Fe$_{4}$Ni$_{5}$ intermetallic (#139) / r2SCAN meta-GGA / net spin moment: 1.6 μB/atom
TbNi2B2C (I4/mmm, No. 139) / r2SCAN meta-GGA (remark: 4f moments left out) / net spin moment: 0.0 μB/atom
TiTc2Sb (Fm-3m) / r2SCAN meta-GGA / net spin moment: 0.0 μB/atom
TbPdGa$_{2}$ intermetallic (#63) / r2SCAN meta-GGA (remark: 4f moments left out) / net spin moment: 0.0 μB/atom
Ga$_{4}$Sb$_{3}$As (#215) / HSE06+D3 / net spin moment: 0.0 μB/atom
magnesium tin bromide MgSn$_{3}$Br$_{8}$ (#166) / r2SCAN+rVV10 / net spin moment: 0.0 μB/atom
LaAu$_{3}$Sn$_{2}$ intermetallic (#191) / r2SCAN meta-GGA / net spin moment: 0.0 μB/atom
CoMnSb$_{2}$O$_{6}$ (#15) / r2SCAN+U / net spin moment: 0.0 μB/atom
CsFe(SO$_{4}$)$_{2}$ (#147) / r2SCAN+U / net spin moment: 0.0 μB/atom
Th3GeO8 (I-42m) / r2SCAN meta-GGA / net spin moment: 0.0 μB/atom
barium gold phosphide Ba$_{7}$Au$_{4}$P (#8) / r2SCAN meta-GGA / net spin moment: 0.0 μB/atom
Sr4BiAsO (I4mm) / r2SCAN+rVV10 / net spin moment: 0.0 μB/atom